Simulation summary

According to rev-vdW-DF2, the reaction Rh(cyclo[CH2CH2CHCHCH2CHCHCH])(EtCp)* → Rh(EtCp)* + cyclo[CH2CH2CHCHCH2CHCHCH]* on Rh(211) (remark: close to its periodic image, so may depend on the cell's size; the barrier may be far too high, as the path may not begin at the reactant's lowest pose) has a Rh-C distance in the transition state (breaking bond) of 3.12 Å, a magnitude of the transition state's imaginary frequency (rigid slab) of 43 cm-1, a net Bader charge on the adsorbate in the transition state of -0.31 e and a zero-point correction to the forward barrier of -0.02 eV.